Calculated properties

DFT-r2SCAN run on orthorhombic Sr3CaS3O [Amm2, no. 38] finished: mean electronic relative permittivity = 4.135, long-wavelength refractive index (mean over directions) = 2.034
DFT-r2SCAN run on ZnCdHgAsI3 [Pm] (remark: doubtful) finished: mean electronic relative permittivity = 5.913, long-wavelength refractive index (mean over directions) = 2.432
DFT-PBEsol run on AlInSi2O7 [C2] finished: mean electronic relative permittivity = 3.384, long-wavelength refractive index (mean over directions) = 1.839
DFT-PBEsol run on orthorhombic Cu2SiS3 [Cmc21, no. 36], biaxially strained by +2.25% in the (010) plane, cell otherwise fixed (remark: doubtful) finished: mean electronic relative permittivity = 9.293, long-wavelength refractive index (mean over directions) = 3.048
DFT-PBEsol run on tetragonal Ba2MgS2Cl2 [I4/mmm, no. 139] finished: mean electronic relative permittivity = 4.154, long-wavelength refractive index (mean over directions) = 2.038
r2SCAN+D3(BJ) run on monoclinic Cu3TaSeS2Te [Cm, no. 8] finished: mean electronic relative permittivity = 6.711, long-wavelength refractive index (mean over directions) = 2.591
DFT-r2SCAN run on monoclinic Sn2O3 [P21/c, no. 14] finished: mean electronic relative permittivity = 5.762, long-wavelength refractive index (mean over directions) = 2.400
DFT-r2SCAN run on BaCd3Sn2O8 [Pm] finished: mean electronic relative permittivity = 4.546, long-wavelength refractive index (mean over directions) = 2.132
DFT-r2SCAN run on LaAgO3 [Ama2] finished: mean electronic relative permittivity = 6.031, long-wavelength refractive index (mean over directions) = 2.456
DFT-PBEsol run on SrAu2O2 [I41/amd] (remark: doubtful) finished: mean electronic relative permittivity = 7.256, long-wavelength refractive index (mean over directions) = 2.694
r2SCAN+D3(BJ)-ATM run on baddeleyite-type TaNO finished: mean electronic relative permittivity = 7.923, long-wavelength refractive index (mean over directions) = 2.815
DFT-PBEsol run on monoclinic MgCd2O3 [Cc, no. 9] (remark: doubtful) finished: mean electronic relative permittivity = 5.550, long-wavelength refractive index (mean over directions) = 2.356
DFT (LDA) run on tetragonal MgIn2Se4 [I-42m, no. 121] (remark: doubtful) finished: mean electronic relative permittivity = 7.608, long-wavelength refractive index (mean over directions) = 2.758
GAM run on rhombohedral CdB2SiO6 [R-3, no. 148] finished: mean electronic relative permittivity = 3.293, long-wavelength refractive index (mean over directions) = 1.815, birefringence (extraordinary less ordinary index) = -0.097
DFT-r2SCAN run on monoclinic BiSbS2O6F2 [Pm, no. 6] finished: mean electronic relative permittivity = 3.278, long-wavelength refractive index (mean over directions) = 1.811
DFT-r2SCAN run on monoclinic SrS3 [Pc, no. 7] finished: mean electronic relative permittivity = 4.886, long-wavelength refractive index (mean over directions) = 2.211